{"formula": "Pt₆PdCa₂SrB₂", "sg": "R-3m, rhombohedral", "xc": "r2SCAN meta-GGA", "states at the Fermi level [per eV per atom]": 0.20}
{"formula": "TaRuP", "sg": "Pnma", "xc": "r2SCAN meta-GGA", "states at the Fermi level [per eV per atom]": 0.20}
{"formula": "Ba2Rh3O9", "sg": "I23", "xc": "r2SCAN meta-GGA", "states at the Fermi level [per eV per atom]": 0.40}
{"formula": "SnZn₄Sr₂Si₃", "sg": "P-4m2, tetragonal", "xc": "r2SCAN meta-GGA", "states at the Fermi level [per eV per atom]": 0.16}
{"formula": "Pu", "sg": "P63/mmc", "xc": "r2SCAN meta-GGA", "states at the Fermi level [per eV per atom]": 2.16}
{"formula": "ZrFeRhSi2", "sg": "I-4m2", "xc": "r2SCAN meta-GGA", "states at the Fermi level [per eV per atom]": 0.56}
{"formula": "UNa₂Rb₃S₆", "sg": "C2/m, monoclinic", "xc": "r2SCAN+rVV10", "states at the Fermi level [per eV per atom]": 0.79}
{"formula": "Pd2TiIn", "sg": "P4/mmm", "xc": "r2SCAN meta-GGA", "states at the Fermi level [per eV per atom]": 0.49}
{"formula": "SnInPt₂Ca", "sg": "P2₁/m, monoclinic", "xc": "r2SCAN meta-GGA", "states at the Fermi level [per eV per atom]": 0.43}
{"formula": "A15 SnTa₃", "xc": "r2SCAN meta-GGA", "states at the Fermi level [per eV per atom]": 1.21}
{"formula": "Pd₁₅Y₄Sb", "sg": "P4/mmm, tetragonal", "xc": "r2SCAN meta-GGA", "states at the Fermi level [per eV per atom]": 0.24}
{"formula": "Ag₄PdMg₅", "sg": "P4/mmm, tetragonal", "xc": "r2SCAN meta-GGA", "states at the Fermi level [per eV per atom]": 0.30}
{"formula": "La6PdAl2", "sg": "P-62m", "xc": "r2SCAN meta-GGA", "states at the Fermi level [per eV per atom]": 1.11}
{"formula": "Ag₅Pd₆Ca", "sg": "Immm, orthorhombic", "xc": "r2SCAN meta-GGA", "states at the Fermi level [per eV per atom]": 0.36}
{"formula": "Rh₂Se₃", "sg": "R-3c, rhombohedral", "xc": "r2SCAN meta-GGA", "states at the Fermi level [per eV per atom]": 0.055}
{"formula": "Au₅AgY₆", "sg": "Cmmm, orthorhombic", "xc": "r2SCAN meta-GGA", "states at the Fermi level [per eV per atom]": 0.56}